Relaxed structures from a DFT study of interstitial H in amorphous In-Ga-Mg oxide (In:Ga:Mg = 1:1:1)

They can include metastable forms and reference structures, such as a clean host or a free molecule. Learned potentials proposed many of the starting structures, and made any amorphous part.

A periodic cell (Ga22HIn22Mg22O88, charge -1), relaxed in r2SCAN:
155
Lattice="12.4633 0 0 0 12.4633 0 0 0 12.4633" pbc="T T T"
Ga 2.954 4.254 0.027
Mg 4.014 7.737 -0.001
O 10.762 9.821 0.13
Mg 9.219 3.841 0.193
O 6.309 11.228 0.215
In 4.194 11.404 0.152
O 8.454 0.835 0.621
O 0.608 11.705 0.85
Ga 11.71 0.87 0.853
Mg 6.641 9.439 0.935
O 4.512 9.471 0.982
O 10.731 2.586 1.083
O 0.236 5.364 1.133
Mg 8.42 7.183 1.095
O 0.421 8.155 1.332
O 0.741 1.822 1.391
O 5.718 1.473 1.64
O 6.076 4.737 1.739
Mg 2.01 6.211 1.727
O 2.718 4.31 1.83
O 3.32 12.186 1.837
In 7.082 12.261 1.94
Mg 9.941 9.778 2.004
Ga 9.352 1.63 2.105
O 3.771 7.236 2.135
In 0.625 10.063 2.136
Ga 1.648 0.433 2.17
O 8.605 3.407 2.233
In 12.419 3.603 2.21
O 9.884 7.773 2.231
O 6.879 7.933 2.229
O 8.049 10.377 2.237
O 10.62 0.189 2.281
Mg 11.75 6.763 2.36
Ga 4.014 9.007 2.697
In 5.581 6.377 2.823
In 6.614 3.012 2.907
O 11.069 4.963 3.166
O 2.344 9.469 3.3
O 11.337 10.107 3.326
O 8.066 1.067 3.395
In 4.252 0.686 3.518
O 1.133 6.546 3.534
O 0.812 11.858 3.55
O 2.377 1.592 3.576
Mg 2.836 3.667 3.638
O 5.86 11.948 3.777
In 7.176 9.382 3.857
Ga 11.376 12.01 3.865
O 4.798 2.71 3.955
Ga 9.551 7.332 4.03
In 9.36 4.23 4.059
O 8.313 6.041 4.088
O 0.799 3.657 4.202
O 5.107 9.251 4.174
Ga 1.868 7.941 4.414
O 11.266 7.295 4.601
O 11.509 1.295 4.698
O 5.616 6.503 4.815
O 7.523 3.538 4.944
O 8.969 8.894 4.916
In 12.278 5.411 5.006
Mg 1.759 10.928 5.003
Mg 7.261 0.355 5.088
In 0.99 1.768 5.194
Mg 11.423 9.172 5.219
O 3.193 4.488 5.433
O 0.912 9.211 5.411
Mg 6.97 5.402 5.47
Mg 5.131 10.808 5.505
O 10.476 11.388 5.476
O 3.438 11.791 5.483
O 7.286 10.844 5.581
O 3.068 7.606 5.707
O 10.457 4.502 5.876
Mg 4.975 7.923 5.944
In 4.367 2.888 6.019
Ga 9.014 10.444 6.014
Mg 10.388 0.859 6.201
O 5.805 1.197 6.346
O 0.889 12.099 6.523
O 8.499 0.922 6.623
O 2.588 1.874 6.57
O 0.703 6.075 6.837
In 3.028 5.845 6.949
In 7.416 2.728 6.952
O 5.282 9.555 7.047
Ga 2.669 0.076 7.119
O 7.895 5.801 7.093
O 5.683 4.007 7.17
O 11.522 8.909 7.253
Ga 9.527 5.019 7.374
In 1.121 8.549 7.409
O 5.193 6.934 7.833
O 9.03 10.367 7.855
O 10.965 0.847 8.034
Ga 5.762 0.597 8.126
Mg 6.884 10.062 8.057
Ga 12.454 12.23 8.242
O 8.961 3.466 8.251
O 2.599 7.433 8.312
O 4.105 12.299 8.315
Ga 12.319 5.438 8.373
Mg 8.916 0.049 8.537
O 12.316 3.613 8.465
Ga 6.662 6.048 8.451
O 10.537 6 8.529
O 2.186 10.036 8.471
Mg 4.297 8.673 8.62
Ga 10.629 9.631 8.637
O 6.976 11.892 8.745
O 1.581 0.471 8.919
O 3.097 4.798 8.857
O 6.272 2.118 9.045
Mg 10.682 2.578 9.243
In 4.739 3.622 9.301
O 11.693 10.978 9.376
O 7.79 7.075 9.596
In 1.285 2.625 9.67
O 6.459 4.758 9.803
Ga 3.308 0.313 9.941
O 3.31 2.157 9.879
Mg 7.843 3.059 9.9
O 6.135 9.502 9.871
O 9.069 1.471 10.011
O 0.482 6.155 9.96
In 2.532 6.422 10.132
O 10.064 8.647 10.069
Ga 2.189 9.744 10.271
H 12.262 1.908 10.444
In 9.621 6.357 10.461
O 3.442 8.424 10.641
Mg 6.606 11.348 10.659
Ga 6.8 8.06 10.767
O 8.639 11.285 10.834
O 10.352 4.223 10.927
O 5.001 0.313 11.065
O 2.773 11.357 11.059
O 0.65 9.393 11.2
O 1.505 3.819 11.439
Ga 9.354 9.701 11.378
Mg 12.174 11.124 11.438
Ga 9.294 0.446 11.498
In 12.208 5.001 11.609
O 4.614 3.758 11.749
O 11.076 0.221 11.758
O 7.421 3.147 11.833
O 11.032 6.837 11.948
O 5.753 7.073 11.902
In 6.407 5.066 12.048
In 5.736 1.968 12.1
O 8.002 8.677 12.144
O 2.849 6.145 12.19
Ga 11.982 8.344 12.171
O 8.436 5.71 12.313

A periodic cell (Ga22HIn22Mg22O88, charge -1), relaxed in HSE06:
155
Lattice="12.4633 0 0 0 12.4633 0 0 0 12.4633" pbc="T T T"
Ga 2.95 4.264 0.018
O 10.755 9.815 0.13
In 4.211 11.394 0.137
Mg 9.222 3.848 0.186
O 6.31 11.236 0.233
O 8.465 0.837 0.629
Ga 11.705 0.863 0.875
Mg 6.645 9.443 0.938
O 0.598 11.691 0.876
O 4.502 9.467 0.966
O 10.732 2.586 1.09
O 0.231 5.362 1.131
Mg 8.417 7.184 1.096
O 0.407 8.165 1.336
O 0.726 1.81 1.423
O 5.744 1.507 1.632
O 6.109 4.768 1.739
Mg 2.011 6.205 1.726
O 2.73 4.321 1.822
O 3.322 12.238 1.765
In 7.106 12.262 1.941
Mg 9.945 9.767 2.012
Ga 9.353 1.639 2.107
O 3.779 7.233 2.121
Ga 1.647 0.423 2.179
O 8.627 3.419 2.245
In 12.412 3.606 2.196
O 9.89 7.767 2.228
O 6.883 7.937 2.223
In 0.619 10.056 2.152
O 8.054 10.377 2.241
O 10.625 0.211 2.315
Mg 11.764 6.761 2.366
Ga 4.007 9.004 2.682
In 5.581 6.392 2.814
In 6.645 3.058 2.902
O 11.079 4.962 3.173
In 4.331 0.806 3.316
O 2.334 9.447 3.289
O 11.343 10.109 3.335
O 8.054 1.085 3.385
O 1.132 6.545 3.533
O 2.421 1.583 3.564
Mg 2.824 3.688 3.63
O 0.823 11.856 3.565
O 5.825 11.993 3.749
In 7.173 9.375 3.847
O 4.826 2.767 3.933
Ga 11.386 12.012 3.885
Ga 9.565 7.346 4.028
In 9.368 4.249 4.063
O 8.34 6.051 4.091
O 5.112 9.265 4.138
O 0.796 3.64 4.174
Ga 1.877 7.929 4.42
O 11.272 7.295 4.61
O 11.549 1.276 4.742
O 5.659 6.529 4.796
O 7.532 3.56 4.942
O 8.953 8.892 4.909
In 12.27 5.392 4.993
Mg 1.747 10.924 5.028
Mg 7.24 0.366 5.073
In 1.025 1.765 5.171
Mg 11.439 9.164 5.234
O 3.181 4.452 5.436
O 0.929 9.192 5.429
Mg 7 5.427 5.455
Mg 5.113 10.808 5.482
O 7.285 10.86 5.514
O 10.462 11.387 5.471
O 3.405 11.69 5.587
O 3.1 7.553 5.669
O 10.445 4.502 5.875
In 4.351 2.85 5.993
Mg 4.988 7.903 5.958
Ga 8.993 10.451 5.993
Mg 10.389 0.849 6.21
O 5.808 1.196 6.346
O 2.587 1.826 6.549
O 8.493 0.938 6.606
O 0.867 12.055 6.574
O 0.692 5.963 6.819
In 7.399 2.734 6.935
In 2.949 5.825 6.921
O 5.307 9.553 7.032
Ga 2.661 0.029 7.138
O 7.881 5.78 7.107
O 5.647 3.953 7.171
O 11.533 8.924 7.27
Ga 9.516 5.004 7.378
In 1.119 8.645 7.448
O 9.013 10.363 7.83
O 5.21 6.965 7.856
O 10.937 0.837 8.049
Ga 5.761 0.6 8.125
Mg 6.872 10.061 8.084
O 8.94 3.451 8.244
O 2.546 7.436 8.267
Ga 12.439 12.242 8.261
O 4.106 12.328 8.343
Ga 12.316 5.393 8.375
Mg 8.9 0.08 8.52
O 12.31 3.574 8.513
O 10.536 5.964 8.537
Ga 6.66 6.061 8.466
O 2.261 10.037 8.502
Mg 4.259 8.681 8.578
Ga 10.605 9.648 8.634
O 6.978 11.898 8.746
O 3.131 4.842 8.842
O 1.569 0.466 8.953
O 6.256 2.112 9.059
Mg 10.666 2.567 9.248
In 4.732 3.622 9.266
O 11.69 10.971 9.379
O 7.796 7.057 9.621
In 1.249 2.581 9.732
O 6.44 4.754 9.797
O 3.291 2.179 9.893
Mg 7.821 3.051 9.894
O 0.502 6.117 9.946
O 6.157 9.517 9.897
Ga 3.314 0.335 9.955
O 9.062 1.473 10.023
In 2.537 6.435 10.101
O 10.039 8.663 10.057
Ga 2.21 9.754 10.302
H 12.226 1.866 10.481
In 9.628 6.349 10.464
O 3.438 8.403 10.623
Mg 6.619 11.36 10.666
Ga 6.805 8.062 10.772
O 10.362 4.239 10.948
O 8.636 11.289 10.858
O 5.007 0.33 11.088
O 2.798 11.362 11.066
O 0.657 9.403 11.202
Ga 9.346 9.699 11.381
Mg 12.161 11.118 11.446
Ga 9.299 0.446 11.503
O 1.485 3.795 11.471
In 12.219 5.011 11.605
O 11.073 0.21 11.785
O 7.413 3.152 11.83
O 4.616 3.768 11.768
O 11.056 6.849 11.908
O 5.756 7.066 11.894
In 6.415 5.071 12.037
In 5.722 1.993 12.089
O 2.834 6.146 12.164
Ga 11.986 8.356 12.178
O 8 8.678 12.151
O 8.439 5.715 12.313
Mg 4.019 7.721 12.448

A periodic cell (Ga22HIn22Mg22O88, charge -1), relaxed in r2SCAN:
155
Lattice="12.4633 0 0 0 12.4633 0 0 0 12.4633" pbc="T T T"
Mg 3.972 7.696 0.017
In 4.158 11.389 0.103
Mg 9.135 3.8 0.204
O 10.727 9.805 0.249
O 6.301 11.237 0.233
O 8.566 0.799 0.625
Ga 11.743 0.81 0.866
Mg 6.595 9.429 0.936
O 0.637 11.7 0.867
O 4.452 9.467 0.959
O 10.727 2.541 1.102
O 0.22 5.253 1.103
Mg 8.348 7.186 1.118
O 0.356 8.131 1.293
O 0.75 1.796 1.425
O 2.809 4.357 1.733
O 6.034 4.762 1.679
Mg 1.943 6.223 1.708
O 5.829 1.407 1.792
O 3.342 12.158 1.832
In 7.173 12.228 1.932
Ga 9.392 1.583 2.145
Mg 11.637 6.686 2.132
Mg 9.922 9.716 2.078
In 0.554 10.027 2.095
Ga 1.68 0.413 2.19
O 8.604 3.367 2.243
In 12.321 3.548 2.2
O 3.731 7.234 2.152
O 10.675 0.139 2.288
O 9.844 7.713 2.274
O 6.826 7.935 2.253
O 8.047 10.33 2.264
Ga 3.979 9.01 2.683
In 5.535 6.365 2.84
In 6.617 3.071 2.881
O 11 4.984 3.132
O 2.294 9.466 3.283
In 4.371 0.7 3.406
O 11.344 10.066 3.381
O 8.198 0.958 3.452
Mg 2.847 3.634 3.508
O 1.027 6.567 3.506
O 2.442 1.574 3.58
O 0.81 11.865 3.568
O 5.917 11.888 3.814
O 4.803 2.744 3.904
In 7.137 9.377 3.879
Ga 11.382 11.974 3.894
O 0.774 3.658 4.126
In 9.313 4.231 4.068
O 8.251 6.026 4.109
Ga 9.518 7.303 4.086
O 5.061 9.23 4.174
Ga 1.802 7.942 4.379
O 11.527 1.261 4.738
O 5.561 6.48 4.839
O 11.162 7.267 4.819
O 7.502 3.51 4.944
In 12.203 5.41 4.937
O 8.935 8.908 4.92
Mg 1.787 10.877 4.923
Mg 7.278 0.311 5.104
In 1.001 1.805 5.126
O 3.155 4.454 5.298
Mg 11.426 9.15 5.305
O 3.461 11.776 5.35
O 0.916 9.217 5.443
Mg 6.893 5.364 5.535
Mg 5.143 10.787 5.47
O 10.502 11.361 5.525
O 2.995 7.575 5.684
O 7.27 10.807 5.715
In 4.378 2.92 5.941
O 10.448 4.427 5.871
Mg 4.913 7.889 5.983
Ga 9.025 10.426 6.062
Mg 10.382 0.846 6.228
O 5.749 1.189 6.338
O 2.563 1.945 6.594
O 8.494 0.888 6.65
O 1.004 12.121 6.654
In 2.802 5.768 6.796
O 0.628 5.899 6.81
Ga 2.8 0.114 6.882
In 7.417 2.691 6.948
O 5.717 4.086 7.029
O 7.965 5.912 7.042
O 5.207 9.559 7.033
Ga 9.526 5.021 7.348
In 1.21 8.595 7.448
O 11.607 8.9 7.351
O 9.101 10.399 7.911
O 5.286 6.979 7.95
Mg 6.835 10.107 7.999
O 10.988 0.928 8.057
Ga 5.69 0.631 8.151
O 8.943 3.473 8.227
O 2.622 7.292 8.278
Ga 0.053 12.39 8.296
O 3.979 12.388 8.264
Ga 12.278 5.421 8.4
Ga 6.849 6.23 8.466
O 2.374 9.95 8.532
Mg 8.869 0.02 8.573
O 12.257 3.565 8.646
O 2.96 4.528 8.583
O 10.515 5.959 8.572
Mg 4.317 8.68 8.657
Ga 10.73 9.698 8.711
O 6.92 11.923 8.733
O 6.274 2.206 8.911
In 4.92 3.886 9.102
Mg 10.556 2.624 9.204
O 1.405 0.777 9.304
In 1.622 2.934 9.32
O 11.857 11.045 9.357
O 7.91 7.227 9.643
O 6.715 4.823 9.705
O 6.136 9.534 9.839
Ga 3.187 0.188 9.937
O 3.54 2.15 9.875
Mg 7.794 3.035 9.944
O 0.591 6.07 9.929
O 9.059 1.484 10.021
In 2.69 6.288 10.115
O 10.234 8.721 10.18
Ga 2.204 9.618 10.322
In 9.623 6.318 10.534
O 3.501 8.351 10.627
Mg 6.578 11.374 10.664
H 3.703 2.386 10.821
Ga 6.817 8.145 10.791
O 8.677 11.322 10.803
O 4.858 0.058 10.91
O 10.354 4.163 10.958
O 4.325 4.713 11.074
O 2.495 11.324 11.104
O 0.619 9.378 11.17
O 1.53 3.696 11.318
Mg 0.092 11.313 11.32
Ga 9.389 9.759 11.432
Ga 9.392 0.45 11.491
In 12.255 4.955 11.562
O 11.229 0.322 11.652
O 7.274 3.162 11.866
In 6.367 5.118 11.954
O 11.072 6.784 11.975
O 5.8 7.173 11.968
Ga 11.909 8.385 12.116
O 2.562 6.276 12.232
O 8.02 8.729 12.167
In 5.375 2.108 12.309
O 8.423 5.712 12.32
Ga 2.945 4.368 12.384

A periodic cell (Ga22HIn22Mg22O88, charge -1), relaxed in HSE06:
155
Lattice="12.4633 0 0 0 12.4633 0 0 0 12.4633" pbc="T T T"
In 4.202 11.556 0.051
Mg 9.164 3.762 0.293
O 10.681 9.765 0.305
O 6.332 11.349 0.267
O 8.537 0.779 0.673
O 4.424 9.536 0.799
Ga 11.704 0.755 0.908
O 0.236 5.196 0.992
Mg 6.595 9.528 0.955
O 0.592 11.634 0.97
Mg 8.324 7.217 1.134
O 0.348 8.015 1.13
O 10.715 2.51 1.184
O 0.723 1.746 1.386
Mg 1.872 6.29 1.664
Mg 11.446 6.588 1.709
O 2.78 4.451 1.772
O 6.026 4.844 1.836
O 3.36 12.117 1.847
O 5.908 1.51 1.903
In 0.462 9.863 1.984
O 3.674 7.342 2.074
O 6.741 7.893 2.102
In 7.16 12.212 2.096
Ga 1.685 0.374 2.156
Ga 9.376 1.541 2.198
In 12.364 3.54 2.158
O 9.866 7.763 2.241
Mg 9.877 9.788 2.157
O 10.63 0.042 2.282
O 8.594 3.331 2.321
O 7.958 10.262 2.372
Ga 3.896 9.178 2.52
In 5.394 6.479 2.84
In 6.595 3.161 2.987
O 11.033 5.038 3.056
O 2.201 9.485 3.208
In 4.368 0.797 3.378
O 2.468 1.66 3.427
O 11.421 10.055 3.413
Mg 2.846 3.712 3.544
O 1.115 6.579 3.53
O 8.296 0.891 3.558
O 0.801 12.088 3.7
In 7.059 9.013 3.904
O 5.015 9.447 3.926
Ga 11.374 11.995 3.901
O 5.907 12.058 3.898
O 4.774 2.825 3.964
In 9.376 4.234 4.047
O 8.439 6.079 4.031
O 0.778 3.673 4.067
Ga 9.704 7.351 4.056
Ga 1.911 7.933 4.396
O 11.433 1.326 4.696
O 5.999 7.04 4.748
Mg 1.814 10.872 4.799
In 0.959 1.744 4.913
In 12.248 5.449 4.861
O 8.925 8.877 4.886
O 7.473 3.679 4.981
O 11.245 7.313 4.951
Mg 7.269 0.32 5.182
O 3.244 4.56 5.332
O 3.441 11.804 5.253
Mg 7.113 5.621 5.382
Mg 11.569 9.185 5.365
Mg 5.138 10.816 5.367
O 1.078 9.213 5.503
O 10.485 11.373 5.497
O 3.185 7.436 5.551
O 10.439 4.468 5.846
O 7.254 10.786 5.782
In 4.334 2.941 5.987
Ga 9.02 10.4 5.999
Mg 10.312 0.88 6.179
Mg 4.943 7.875 6.164
O 5.767 1.279 6.368
O 2.458 1.956 6.401
Ga 2.75 0.156 6.748
O 8.458 0.98 6.679
O 1.007 11.979 6.677
O 0.633 5.622 6.801
In 2.743 5.801 6.843
In 7.336 2.779 6.965
O 5.147 9.618 6.998
O 7.912 5.865 7.083
O 5.573 4.041 7.227
Ga 9.508 5.013 7.338
O 11.678 9.01 7.395
In 1.257 8.988 7.572
Mg 6.848 10.145 7.863
O 9.13 10.402 7.869
O 10.971 0.957 7.986
O 5.277 7.033 8.009
O 3.93 0.093 8.11
Ga 5.683 0.632 8.153
O 8.915 3.485 8.245
O 2.479 7.419 8.194
Ga 0.025 12.422 8.235
Ga 12.251 5.366 8.395
Mg 8.828 0.058 8.528
Ga 6.779 6.145 8.507
O 10.498 5.9 8.591
Ga 10.715 9.762 8.736
O 2.517 10.141 8.704
O 6.918 11.906 8.69
O 2.98 4.625 8.829
Mg 4.419 8.84 8.752
O 12.264 3.555 8.879
O 6.289 2.151 9.009
O 1.386 0.807 9.194
Mg 10.536 2.568 9.168
In 4.884 3.75 9.296
O 11.858 11.104 9.344
In 1.656 2.894 9.447
O 7.955 7.092 9.661
O 6.236 9.413 9.726
O 6.619 4.795 9.797
Ga 3.082 12.447 9.779
O 0.486 6.097 9.943
O 9.075 1.454 10.031
O 3.54 1.974 9.989
Mg 7.818 3.021 9.97
In 2.515 6.476 10.046
O 10.312 8.782 10.249
Ga 2.24 9.738 10.481
O 4.667 11.775 10.524
In 9.581 6.166 10.585
O 3.463 8.388 10.622
Mg 6.565 11.242 10.582
Ga 6.847 8.05 10.758
O 8.647 11.302 10.824
H 3.772 2.148 10.915
O 10.316 4.128 11.021
O 0.581 9.369 11.11
O 2.218 11.475 11.188
Mg 0.111 11.358 11.296
O 1.545 3.648 11.397
Ga 9.349 0.426 11.522
In 12.243 4.842 11.483
Ga 9.353 9.763 11.474
O 4.559 3.973 11.564
O 11.189 0.282 11.699
O 5.75 7.03 11.808
O 7.417 3.169 11.915
O 11.006 6.741 12.012
Ga 11.799 8.386 11.96
In 6.393 5.04 12.095
O 2.733 6.2 12.095
In 5.809 1.786 12.243
O 7.958 8.727 12.15
Ga 2.953 4.346 12.44
O 8.428 5.687 12.428
Mg 4.031 7.707 12.422

A periodic cell (Ga22HIn22Mg22O88, charge -1), relaxed in r2SCAN:
155
Lattice="12.4633 0 0 0 12.4633 0 0 0 12.4633" pbc="T T T"
O 3.377 2.077 0.146
Mg 9.151 3.787 0.227
In 4.198 11.441 0.181
O 10.648 9.796 0.302
O 6.304 11.245 0.287
O 8.523 0.754 0.651
Ga 11.704 0.811 0.904
O 4.443 9.427 0.894
O 0.639 11.713 0.861
Mg 6.584 9.415 0.971
H 3.231 1.944 1.087
O 0.245 5.252 1.074
Mg 8.456 7.209 1.064
O 10.68 2.556 1.167
O 0.388 8.139 1.197
O 0.701 1.785 1.481
O 5.841 1.542 1.721
Mg 2.02 6.13 1.654
O 2.791 4.296 1.798
O 3.335 12.121 1.922
O 6.769 7.688 2.012
Mg 11.699 6.699 2.071
O 3.787 7.148 2.103
Mg 9.846 9.756 2.149
In 0.529 10.007 2.061
In 7.133 12.198 2.055
Ga 1.641 0.374 2.206
Ga 9.335 1.569 2.157
O 8.496 3.37 2.241
In 12.352 3.564 2.226
O 10.644 0.09 2.283
O 9.902 7.735 2.288
O 7.901 10.172 2.375
Ga 3.965 8.938 2.616
In 5.543 6.072 2.734
In 6.462 3.258 2.905
O 11.024 5 3.126
O 2.276 9.4 3.237
O 1.026 6.555 3.449
O 11.346 10.038 3.393
In 4.306 0.703 3.505
O 8.273 0.895 3.511
O 2.381 1.567 3.583
Mg 2.808 3.647 3.607
O 0.804 11.812 3.579
In 7.053 8.748 3.843
Ga 11.369 11.953 3.893
O 5.936 12.052 3.868
O 4.731 2.711 3.975
In 9.329 4.192 4.035
O 5.058 9.385 4.005
O 8.406 6.05 4.076
Ga 9.672 7.319 4.105
O 0.773 3.642 4.187
Ga 1.814 7.893 4.378
O 11.525 1.23 4.73
O 5.972 6.97 4.679
Mg 1.896 10.82 4.84
In 12.23 5.408 4.944
O 11.266 7.316 4.906
O 8.874 8.849 4.938
O 7.475 3.591 4.959
Mg 7.291 0.349 5.174
In 0.988 1.753 5.175
Mg 11.493 9.222 5.341
O 3.219 4.504 5.366
Mg 7.007 5.522 5.402
Mg 5.232 10.805 5.374
O 3.5 11.796 5.353
O 3.117 7.439 5.528
O 1.008 9.206 5.483
O 10.47 11.328 5.512
O 10.449 4.434 5.848
O 7.224 10.895 5.894
In 4.36 2.915 6.021
Mg 4.914 7.932 6.006
Ga 8.958 10.401 6.016
Mg 10.362 0.83 6.21
O 5.745 1.242 6.402
O 2.56 1.905 6.617
O 8.497 0.977 6.684
O 1.04 12.118 6.704
O 0.667 5.821 6.82
Ga 2.849 0.065 6.933
In 2.832 5.817 6.871
In 7.387 2.771 6.965
O 7.948 5.902 7.02
O 5.118 9.613 6.99
O 5.654 4.108 7.123
Ga 9.526 5.035 7.318
O 11.585 8.972 7.365
In 1.158 8.775 7.539
O 5.257 7.035 7.886
Mg 6.767 10.217 7.905
O 9.091 10.44 7.893
O 11.043 0.989 8.004
Ga 5.682 0.67 8.2
O 8.964 3.509 8.234
O 2.564 7.426 8.233
O 4.007 12.332 8.344
Ga 0.073 12.43 8.316
Ga 12.277 5.43 8.396
Ga 6.786 6.218 8.401
O 10.516 5.987 8.526
Mg 8.832 0.046 8.553
Mg 4.282 8.761 8.641
O 2.369 10.067 8.598
O 12.296 3.594 8.715
Ga 10.673 9.767 8.711
O 3 4.744 8.796
O 6.91 11.958 8.78
O 6.346 2.205 8.97
Mg 10.589 2.614 9.16
In 4.864 3.776 9.2
In 1.648 2.915 9.401
O 11.802 11.101 9.354
O 1.326 0.733 9.505
O 6.661 4.82 9.645
O 7.888 7.194 9.601
O 3.55 2.194 9.655
O 6.081 9.579 9.799
Mg 7.873 3.046 9.915
O 0.457 6.2 9.945
Ga 3.249 0.385 10.012
O 9.103 1.482 10.017
In 2.519 6.428 10.109
O 10.236 8.752 10.192
Ga 2.231 9.738 10.389
In 9.651 6.374 10.478
Ga 6.799 8.181 10.703
O 3.417 8.368 10.65
Mg 6.596 11.398 10.686
O 8.659 11.332 10.821
O 4.999 0.289 11.032
O 10.312 4.208 10.955
O 2.693 11.403 11.14
O 0.606 9.523 11.187
Mg 0.129 11.482 11.245
O 1.448 3.74 11.318
Ga 9.369 0.458 11.51
O 4.694 4.024 11.519
Ga 9.36 9.775 11.451
In 12.211 4.97 11.553
O 11.203 0.367 11.681
In 6.478 5.156 11.743
O 5.722 7.087 11.701
O 7.331 3.154 11.84
O 11.022 6.838 11.999
O 2.804 6.047 12.14
Ga 11.872 8.463 12.072
O 7.965 8.725 12.116
In 5.508 2.049 12.153
O 8.42 5.693 12.34
Ga 2.951 4.036 12.427
Mg 4.012 7.637 12.445

A periodic cell (Ga22HIn22Mg22O88, charge -1), relaxed in HSE06:
155
Lattice="12.4633 0 0 0 12.4633 0 0 0 12.4633" pbc="T T T"
O 3.393 2.105 0.16
Mg 9.142 3.801 0.225
O 10.709 9.858 0.202
In 4.226 11.455 0.189
O 6.31 11.252 0.302
O 8.514 0.765 0.662
Ga 11.688 0.835 0.912
O 4.447 9.43 0.881
O 0.606 11.68 0.882
Mg 6.596 9.426 0.971
H 3.234 1.965 1.093
O 0.241 5.27 1.078
Mg 8.447 7.209 1.067
O 10.674 2.572 1.182
O 0.378 8.149 1.241
O 0.688 1.779 1.489
O 5.855 1.572 1.726
Mg 2.033 6.128 1.655
O 2.796 4.31 1.797
O 3.335 12.143 1.905
O 6.776 7.705 2.019
Mg 11.732 6.706 2.139
O 3.803 7.152 2.1
Mg 9.869 9.781 2.097
In 0.558 10.004 2.111
In 7.131 12.211 2.063
Ga 1.635 0.367 2.196
Ga 9.319 1.582 2.162
In 12.353 3.577 2.208
O 10.648 0.119 2.303
O 8.486 3.374 2.257
O 9.914 7.763 2.252
O 7.923 10.188 2.362
Ga 3.975 8.944 2.598
In 5.554 6.099 2.748
In 6.445 3.286 2.91
O 11.028 5.001 3.127
O 2.293 9.389 3.246
O 11.344 10.048 3.377
In 4.298 0.709 3.5
O 8.269 0.89 3.511
O 1.045 6.551 3.462
O 2.38 1.568 3.563
Mg 2.811 3.657 3.599
O 0.815 11.802 3.585
In 7.052 8.781 3.832
Ga 11.376 11.958 3.897
O 5.924 12.066 3.86
O 4.726 2.708 3.976
In 9.321 4.221 4.021
O 8.421 6.078 4.045
O 5.074 9.41 3.968
Ga 9.671 7.359 4.072
O 0.761 3.651 4.157
Ga 1.849 7.883 4.386
O 5.992 7.002 4.682
O 11.565 1.205 4.779
O 11.276 7.33 4.848
In 12.217 5.407 4.938
O 8.854 8.851 4.93
Mg 1.882 10.835 4.883
O 7.477 3.625 4.96
In 1.004 1.794 5.145
Mg 7.285 0.352 5.17
Mg 11.515 9.222 5.333
O 3.182 4.471 5.384
Mg 7.044 5.56 5.378
Mg 5.219 10.802 5.367
O 3.494 11.796 5.365
O 3.146 7.397 5.521
O 1.03 9.187 5.484
O 10.462 11.318 5.492
O 10.43 4.458 5.828
O 7.216 10.897 5.881
In 4.346 2.902 6.015
Mg 4.926 7.908 6.039
Ga 8.948 10.405 5.998
Mg 10.378 0.794 6.231
O 5.757 1.252 6.39
O 2.545 1.873 6.576
O 8.505 0.988 6.673
O 0.643 5.751 6.812
O 1.051 12.009 6.771
In 7.376 2.777 6.948
In 2.791 5.799 6.869
Ga 2.829 0.05 6.954
O 7.941 5.897 7.024
O 5.112 9.608 6.984
O 5.623 4.08 7.129
Ga 9.519 5.028 7.314
O 11.605 8.991 7.353
In 1.17 8.831 7.55
O 5.266 7.05 7.907
Mg 6.75 10.222 7.901
O 9.09 10.446 7.868
O 11.045 0.934 8.026
Ga 5.696 0.674 8.181
O 8.961 3.497 8.216
O 2.521 7.419 8.21
O 4.022 12.361 8.34
Ga 12.27 5.392 8.401
Ga 6.783 6.215 8.404
Ga 0.088 12.392 8.374
Mg 8.823 0.051 8.538
O 10.514 5.961 8.526
Mg 4.267 8.761 8.641
O 2.4 10.055 8.623
O 12.294 3.562 8.735
Ga 10.655 9.761 8.685
O 3.001 4.755 8.803
O 6.911 11.956 8.771
O 6.353 2.206 8.947
Mg 10.584 2.578 9.128
In 4.859 3.769 9.191
O 1.387 0.76 9.434
In 1.646 2.912 9.44
O 11.773 11.07 9.405
O 6.644 4.81 9.631
O 7.879 7.158 9.627
O 3.555 2.214 9.675
O 6.101 9.581 9.803
Mg 7.866 3.037 9.9
O 0.461 6.159 9.941
Ga 3.271 0.396 10.014
O 9.098 1.481 10.011
In 2.508 6.44 10.096
O 10.176 8.739 10.136
Ga 2.249 9.765 10.417
In 9.654 6.361 10.471
O 3.411 8.356 10.636
Ga 6.803 8.179 10.705
Mg 6.592 11.409 10.681
O 8.646 11.335 10.835
O 5.034 0.325 11.05
O 10.315 4.236 10.979
O 2.792 11.394 11.133
O 0.63 9.456 11.194
O 1.443 3.739 11.342
Ga 9.347 9.758 11.409
Mg 12.279 11.255 11.405
Ga 9.333 0.469 11.514
O 4.711 4.038 11.536
In 12.213 4.97 11.561
O 11.158 0.367 11.712
In 6.489 5.16 11.716
O 5.737 7.087 11.71
O 7.337 3.162 11.825
O 11.026 6.843 11.965
O 2.799 6.057 12.128
Ga 11.907 8.418 12.109
O 7.975 8.727 12.12
In 5.515 2.071 12.166
O 8.41 5.697 12.349
Ga 2.963 4.051 12.427
Mg 4.021 7.635 12.428
